Computed values

KRb5F6 [C2/m] was studied in DFT (PBEsol), where its D_calc equals 3.736 g/cm3, its avg. NN distance rNN equals 2.741 angstrom, its length of lattice vector a equals 6.813 angstrom, its b equals 11.80 angstrom, its c lattice constant equals 6.809 angstrom and its lattice parameter β (conventional cell) equals 109.5 deg.

Mg3ZnGe4O12 [C2] was studied in DFT (PBE), where its D_calc equals 4.537 g/cm3, its avg. NN distance rNN equals 1.822 angstrom, its length of lattice vector a equals 9.747 angstrom, its b equals 9.079 angstrom, its c lattice constant equals 5.232 angstrom and its lattice parameter β (conventional cell) equals 101.0 deg.

Within DFT (PBE), rock-salt ZnO [Fm-3m] is found to have a D_calc of 6.662 g/cm3, an avg. NN distance rNN of 2.165 angstrom and a Zn–neighbour distance averaged over the 6 closest atoms of 2.165 angstrom. In experiments on it, the density is 6.91 g/cm³ (rock salt).

Within r²SCAN+D3(BJ), HfPt2Se2S3Te [Cm] is found to have a D_calc of 7.826 g/cm3, an avg. NN distance rNN of 2.467 angstrom, a length of lattice vector a of 18.42 angstrom, a b of 3.663 angstrom, a c lattice constant of 5.988 angstrom and a lattice parameter β (conventional cell) of 93.25 deg.